PET-OMat-S (machine-learned potential) predicts that MnCu$_2$Ag$_2$ZnAl$_2$ (space group P4mm, #99) (superlattice period 1 + 1) has a V/N of 14.7 Å³ per atom. HSE gives La2AgAuIn6 (space group P4mm) (2 + 2 superlattice) a V/N of 25.5 Å³ per atom. MS0 predicts that Mg$_4$S$_2$SeTe (space group P$\bar{4}$m2, #115) has a V/N of 26.1 Å³ per atom. r²SCAN gives ZrNbGa (space group P4/nmm, #129) a V/N of 18.9 Å³ per atom. PET-OMat-S (machine-learned potential) predicts that Cs2Cd2SbBi (space group P4mm) has a V/N of 39.5 Å³ per atom. HSE predicts that Cs3RbK2BiAs (space group P3m1) (1 + 1 superlattice) has a V/N of 48.7 Å³ per atom. BLYP gives Sc$_2$C (discandium carbide) (space group P$\bar{3}$m1, #164) a V/N of 18.6 Å³ per atom. MACE-MPA-0 (machine-learned potential) predicts that BaSrMg$_4$Cu$_2$In$_2$ (space group P4mm, #99) (superlattice period 1 + 1) has a V/N of 26.5 Å³ per atom.